First-principles data

zirconium iridium antimonide (ZrIrSb) [F4̄3m]
functional: r²SCAN
density: 10.61 g/cm³
energy above competing phases: -350 meV/atom
cohesive energy: 6.23 eV/atom